DFT results

transition-state theory with Eckart tunneling on ωB97M-V//ωB97X-D3(BJ) run on the gas-phase oxidative addition Ir(C2H4)Cp + CH3OH → IrH(C2H4)(CH3O)Cp (remark: this method missed its lab check on rates; overstated, as the saddle lies below the reactants; may be far slower at low pressure) finished: log10(k∞/k_coll) at 100 °C = -5.1, log10(k∞/k_coll) at 200 °C = -5.2, log10(k∞/k_coll) at 300 °C = -5.2, log10(k∞/k_coll) at 400 °C = -5.3
transition-state theory on r2SCAN+rVV10 run on clean (100)-oriented TiN surface, reaction [C4H11O3Si]* + Ru(tmm)(CO)3 → [C4H11O3Si]Ru(tmm)(CO)2* + CO (Ru(tmm)(CO)3 = tricarbonyl(trimethylenemethane)ruthenium) at a full inhibitor layer of butyltrihydroxysilane (bound by Si(nBu)(OH)3 → SiC4H11O3* + ½ H2; 5.6 per nm²), 1.78 nm² periodic slab, gas held at 10 Pa (remark: not checked against measurements; from a constrained structure, not a true saddle; with estimated vibrations) finished: log10 of the reaction probability per surface collision at 250 °C = -81.3
transition-state theory with Eckart tunneling on ωB97M-V//ωB97X-D3(BJ) run on gas-phase formation of MoCl4I and SiH2ClI from MoCl5 and SiH2I2 via ligand exchange (remark: not checked against measurements) finished: log10(k∞/k_coll) at 100 °C = -15.3, log10(k∞/k_coll) at 200 °C = -13.5, log10(k∞/k_coll) at 300 °C = -12.2, log10(k∞/k_coll) at 400 °C = -11.3
transition-state theory with Eckart tunneling on ωB97M-V//ωB97X-D3(BJ) run on the gas-phase protolysis Ir(EtCp)(chd) + HCl → Ir(chd)Cl + EtCpH, EtCpH: 1-ethylcyclopentadiene, chd: 1,3-cyclohexadiene (remark: this method missed its lab check on rates) finished: log10(k∞/k_coll) at 100 °C = -20.7, log10(k∞/k_coll) at 200 °C = -17.3, log10(k∞/k_coll) at 300 °C = -15.0, log10(k∞/k_coll) at 400 °C = -13.4
transition-state theory on HSE06-D3(BJ)//r2SCAN+rVV10 run on methyl-functionalized amorphous SiO2 (model of SiOCH) with 2.8 Si-CH3/nm² and 1.4 OH/nm², reaction O-H* + Hf(NEtMe)4 → O-Hf(NEtMe)3* + HNEtMe (Hf(NEtMe)4 = tetrakis(ethylmethylamido)hafnium), 1.45 nm² periodic slab, gas held at 10 Pa (remark: r2SCAN+rVV10 missed its lab check on sticking probabilities; an upper limit; no saddle was found; one patch of a glass that a learned potential made; the slab may have a lower form) finished: log10 of the reaction probability per surface collision at 250 °C = 0.0
transition-state theory with Eckart tunneling on ωB97M-V//ωB97X-D3(BJ) run on the gas-phase silylation Cu(acac)2 + Si2H6 → Cu(SiH3)(acac) + SiH3OC(CH3)(CHC(CH3)(O)), acac: acetylacetonate (remark: not checked against measurements) finished: log10(k∞/k_coll) at 100 °C = -22.0, log10(k∞/k_coll) at 200 °C = -18.4, log10(k∞/k_coll) at 300 °C = -16.0, log10(k∞/k_coll) at 400 °C = -14.4
transition-state theory on optB88-vdW//r2SCAN+rVV10 run on bare W(110) slab, reaction [C2H3O2]* + WCl5 → Cl* + [C2H3O2]WCl4* at a full inhibitor layer of acetic acid (bound by AcOH → C2H3O2* + ½ H2; 7.4 per nm²), 1.48 nm² periodic slab, gas held at 10 Pa (remark: not checked against measurements; from a constrained structure, not a true saddle; with estimated vibrations) finished: log10 of the reaction probability per surface collision at 400 °C = -28.1
transition-state theory with Eckart tunneling on ωB97M-V//ωB97X-D3(BJ) run on bimolecular gas-phase abstraction step H + B(CH3)3 → B(CH2)(CH3)2 + H2 finished: log10(k∞/k_coll) at 100 °C = -4.9, log10(k∞/k_coll) at 200 °C = -4.3, log10(k∞/k_coll) at 300 °C = -3.8, log10(k∞/k_coll) at 400 °C = -3.5
transition-state theory with Eckart tunneling on ωB97M-V//ωB97X-D3(BJ) run on the gas-phase ligand exchange Ir(acac)(CO)2 + Al(CH3)3 → Ir(CH3)(CO)2 + Al(acac)(CH3)2, acac: acetylacetonate (remark: not checked against measurements; overstated, as the saddle lies below the reactants) finished: log10(k∞/k_coll) at 100 °C = -4.6, log10(k∞/k_coll) at 200 °C = -4.9, log10(k∞/k_coll) at 300 °C = -5.0, log10(k∞/k_coll) at 400 °C = -5.1
transition-state theory with Eckart tunneling on ωB97M-V//ωB97X-D3(BJ) run on the gas-phase ligand exchange MoF6 + Al(CH3)3 → Mo(CH3)F5 + Al(CH3)2F (remark: not checked against measurements) finished: log10(k∞/k_coll) at 100 °C = -6.5, log10(k∞/k_coll) at 200 °C = -6.2, log10(k∞/k_coll) at 300 °C = -6.0, log10(k∞/k_coll) at 400 °C = -5.8
transition-state theory with Eckart tunneling on ωB97M-V//ωB97X-D3(BJ) run on gas-phase formation of Ti(CH3O)Br3 and HBr from TiBr4 and CH3OH by protonolysis (remark: this method missed its lab check on rates) finished: log10(k∞/k_coll) at 100 °C = -7.5, log10(k∞/k_coll) at 200 °C = -6.9, log10(k∞/k_coll) at 300 °C = -6.4, log10(k∞/k_coll) at 400 °C = -6.1
transition-state theory with Eckart tunneling on ωB97M-V//ωB97X-D3(BJ) run on the gas-phase ligand exchange SnCl4 + Al(C2H5)3 → Sn(C2H5)Cl3 + Al(C2H5)2Cl (remark: not checked against measurements; overstated, as the saddle lies below the reactants) finished: log10(k∞/k_coll) at 100 °C = -4.6, log10(k∞/k_coll) at 200 °C = -4.9, log10(k∞/k_coll) at 300 °C = -5.1, log10(k∞/k_coll) at 400 °C = -5.2
transition-state theory with Eckart tunneling on ωB97M-V//ωB97X-D3(BJ) run on gas-phase reaction SiCl(CH3)3 + Si(NH2)(OSiH3)3 → Si(CH3)3(NH2) + SiCl(OSiH3)3, second reactant: a molecular model of an amino group on oxide; surface modeled: silicon oxynitride (remark: not checked against measurements) finished: log10(k∞/k_coll) at 100 °C = -19.1, log10(k∞/k_coll) at 200 °C = -16.9, log10(k∞/k_coll) at 300 °C = -15.4, log10(k∞/k_coll) at 400 °C = -14.3
transition-state theory on optB88-vdW//r2SCAN+rVV10 run on bare Cu(111) slab, reaction [C2H4S]H* + RuO4 → [C2H4S]ORuO2(OH)* at a full inhibitor layer of ethanethiol (bound by EtSH → C2H5S* + ½ H2; 6.1 per nm²), 1.48 nm² periodic slab, gas held at 10 Pa (remark: not checked against measurements; each molecule is taken to wait as the bound ion; with estimated vibrations) finished: log10 of the reaction probability per surface collision at 250 °C = -6.0
transition-state theory on optB88-vdW//r2SCAN+rVV10 run on Cu2O(100) with 5.6 bridging OH per nm² (a model of copper's native oxide), reaction [C4H9O3P]H* + Ru(EtCp)2 → [C4H9O3P]Ru(EtCp)* + EtCpH (Ru(EtCp)2 = bis(ethylcyclopentadienyl)ruthenium) at a full inhibitor layer of butylphosphonic acid (bound by BuPO3H2 + OH* → PC4H10O3* + H2O; 5.6 per nm²), 1.43 nm² cell, gas at 10 Pa (remark: not checked against measurements; a surface atom is drawn up, over an unknown barrier; from a constrained structure, not a true saddle; with estimated vibrations) finished: log10 of the reaction probability per surface collision at 250 °C = -78.0
transition-state theory with Eckart tunneling on ωB97M-V//ωB97X-D3(BJ) run on gas-phase reaction HfCpCl3 + SiF(OH)(OSiH3)2 → Hf(OSiF(OSiH3)2)CpCl2 + HCl, second reactant: a molecular model of a silanol beside a fluoride; surface modeled: silica (remark: not checked against measurements; overstated, as the saddle lies below the reactants) finished: log10(k∞/k_coll) at 100 °C = -7.7, log10(k∞/k_coll) at 200 °C = -7.8, log10(k∞/k_coll) at 300 °C = -7.9, log10(k∞/k_coll) at 400 °C = -7.9